Simulation summary

Compound & Space group & System & Functional & Remark & Result \\
\hline
YPd$_4$Ga$_8$ & C2/m & neutral palladium vacancy, 26-atom cell & DFT-PBEsol & - & DOS within ~0.4 eV of E$_F$ 0.336 states/eV per atom \\
Ta4CuGa & I422 & neutral Cu vacancy, 24-atom cell & DFT-PBEsol & - & DOS within ~0.4 eV of E$_F$ 0.798 states/eV per atom \\
Rb$_2$CaAgF$_6$ & P4/mmm & neutral fluorine vacancy (next to 2 Ca), 30-atom cell & N12 & - & DOS within ~0.4 eV of E$_F$ 0.178 states/eV per atom \\
Mg$_{12}$RhIn$_3$ & P4/mmm & neutral hydrogen interstitial, 32-atom cell & OFR2 & - & DOS within ~0.4 eV of E$_F$ 0.418 states/eV per atom \\
La$_8$As$_3$P$_3$N & R$\bar{3}$m & neutral arsenic vacancy, 30-atom cell & DFT (r2SCAN) & - & DOS within ~0.4 eV of E$_F$ 0.567 states/eV per atom \\
Y2Pd4CuGa3 & C222 & Ag substituting for Pd (site 2 of 3), 1 in 12 & DFT (r2SCAN) & - & DOS within ~0.4 eV of E$_F$ 0.508 states/eV per atom \\
Ti4Cu2O & Fd-3m & Ag substituting for Ti (6-fold site), 1 in 16 & DFT-PBEsol & - & DOS within ~0.4 eV of E$_F$ 0.961 states/eV per atom; DOS spin polarization near E$_F$ -2.05 %; net spin magnetization integrated over the cell 1.655 Bohr magnetons; largest local spin magnetic moment μ$_{spin}$ 0.088 Bohr magnetons \\
Mo2GaC MAX phase & P63/mmc & Au substituting for Mo, 1 in 16 & DFT-PBEsol & - & DOS within ~0.4 eV of E$_F$ 0.541 states/eV per atom \\
BaPd$_6$Si$_4$ & P$\bar{6}$m2 & neutral silicon interstitial, 33-atom cell & r2SCAN+D3(BJ)+SOC & - & DOS within ~0.4 eV of E$_F$ 0.375 states/eV per atom \\
BaNb$_7$O$_9$ & P4/mmm & - & MS2 & - & DOS within ~0.4 eV of E$_F$ 0.253 states/eV per atom \\
La$_3$InO$_3$ & C2/m & neutral carbon interstitial, 28-atom cell & hybrid DFT (HSE06) & doubtful & DOS within ~0.4 eV of E$_F$ 0.171 states/eV per atom \\
Lu$_4$Al$_3$GaC$_4$ & Cm & - & DFT-PBEsol & - & DOS within ~0.4 eV of E$_F$ 0.133 states/eV per atom; arithmetic mean of the Voigt and Reuss shear moduli 92.10 GPa; polycrystalline Young's modulus (Hill) 217.7 GPa; highest Γ-point phonon frequency of the simulation cell 677.2 cm^-1; ΔH$_{mix}$ relative to LuAlC (Cmcm) and LuGaC (Cmcm) -1.186 meV/atom; Hill-averaged Poisson ratio 0.182 \\
Ti$_2$C (dititanium carbide) & Fd$\bar{3}$m & - & AM05 & - & DOS within ~0.4 eV of E$_F$ 0.538 states/eV per atom \\
W$_{16}$Ge$_4$GaSi$_{27}$ & I4mm & - & hybrid DFT (HSE06) & - & DOS within ~0.4 eV of E$_F$ 0.121 states/eV per atom \\
AuCu$_5$Zn$_2$ & Pbam & neutral copper vacancy (site 2 of 3), 32-atom cell & DFT-PBEsol & - & DOS within ~0.4 eV of E$_F$ 0.294 states/eV per atom \\
Sn$_4$Si$_4$C$_5$Ge$_3$ & P1 & iron dopant on a silicon site (site 2 of 4), 1 in 8 & hybrid DFT (HSE06) & - & DOS within ~0.4 eV of E$_F$ 0.075 states/eV per atom; DOS spin polarization near E$_F$ 50.59 %; largest local spin magnetic moment μ$_{spin}$ 2.629 Bohr magnetons \\